Simulation summary

[DFT (r2SCAN)] Sc4Pd2AuGa in R-3m, rhombohedral: unscreened plasma energy of free electrons = 4.74 eV, least unscreened plasma energy over polarisations = 4.30 eV, lowest plasmon = 12.48 eV, plasmonic quality −ε1/ε2 at 633 nm = 0.20, sunlight absorbed by an opaque piece = 43 %, daylight through a 10 nm film = 49 %
[DFT (r2SCAN)] ZrCoZn11 in C2/m, monoclinic: resistivity times mean free path along worst axis = 22.4 ×10⁻¹⁶ Ω m², spin polarisation of current = 42 %
[DFT (r2SCAN)] Cr4GeSiC2 in P-6m2, hexagonal: volume = 11.3 Å³ per atom
[DFT (r2SCAN)] IrZnIn4 in I4/mcm: mean interband ε2 from 800 to 2500 nm = 41
[r2SCAN+rVV10] Ba2HgSb2 in Cmc21, orthorhombic: gap slope with pressure = 41.5 meV/GPa, computed gap slope with log volume = -1.31 eV, computed least direct gap slope with log volume = -1.31 eV, hydrostatic bulk modulus = 31.5 GPa
[DFT (r2SCAN)] Sc2O3 in R-3, rhombohedral: electron mass (in the ab plane) = 1.7 m_e, electron mass (along c) = 1.3 m_e
[r2SCAN+rVV10] BaSbP in P21/m, monoclinic: formation energy = -0.93 eV per atom
[DFT (r2SCAN)] CuMnS2 in Cm, monoclinic: mean Bader charge (Cu) = 0.57 e, mean Bader charge (Mn) = 1.21 e, mean Bader charge (S) = -0.89 e
[r2SCAN+rVV10 shifted to the HSE06 gap] Li(NH3)Cl in Cmc21, orthorhombic: onset of direct absorption at 1 per μm = 6.68 eV, computed onset above band gap = 0.11 eV, onset of direct absorption at 10 per μm = 7.55 eV, direct absorption at 589 nm = 0.00 per μm, efficiency of an ideal solar cell 0.5 μm thick by direct absorption = 0.0 %
[DFT (r2SCAN)] Rb5SbO5 in C2, monoclinic: elastic constant (C44) = 7.8 GPa, elastic constant (C55) = 15.4 GPa, elastic constant (C66) = 17.0 GPa, elastic constant (C15) = 8.2 GPa, elastic constant (C25) = 1.1 GPa, elastic constant (C35) = -4.7 GPa
[DFT (r2SCAN)] MgNi4Ag in F-43m: states at the Fermi level = 0.62 per eV per atom
[DFT (r2SCAN)] Ag2SnF8 in C2/m, monoclinic: shear modulus = 13.7 GPa, Young's modulus = 37.4 GPa, Poisson ratio = 0.36, density = 5.24 g/cm³, hydrostatic bulk modulus = 39.9 GPa, universal anisotropy index = 6.4
[r2SCAN+rVV10] RbNa2Ag3As2 in R-3m, rhombohedral: mean Bader charge (Rb) = 0.73 e, mean Bader charge (Na) = 0.83 e, mean Bader charge (Ag) = -0.16 e, mean Bader charge (As) = -0.96 e
[DFT (r2SCAN)] MgRh6Ge3P in P-6m2, hexagonal (remark: metallic, and in good metals electrons carry most of the heat): bulk over shear modulus = 2.68, longitudinal sound speed = 5.71 km/s, transverse sound speed = 2.85 km/s, mean sound speed = 3.20 km/s, Debye temperature = 389 K, minimum lattice thermal conductivity = 1.1 W/(m K)
[DFT (r2SCAN)] CoBiAs in P21/c, monoclinic: shear modulus = 71.7 GPa, Young's modulus = 176 GPa, Poisson ratio = 0.23, density = 10.1 g/cm³, hydrostatic bulk modulus = 108 GPa, universal anisotropy index = 0.58
[r2SCAN+U] Li4FeSbTe2O12 in P1, triclinic: volume = 10.1 Å³ per atom